Task: estimate the TPSS result for ZrHf2N2 (R3m) (remark: doubtful: it includes the strain energy of another functional's geometry).
Answer: energy of formation -1.47 eV/atom

Task: estimate the GGA-PBEsol result for NbTa2TiC4 (Pmm2).
Answer: energy of formation -0.77 eV/atom

Task: estimate the MS1 result for Sn3CdSSe3 (R3m) (remark: doubtful: it includes the strain energy of another functional's geometry).
Answer: energy of formation -0.36 eV/atom

Task: estimate the HSE result for CuYCaS3 (C2/m).
Answer: energy of formation -1.81 eV/atom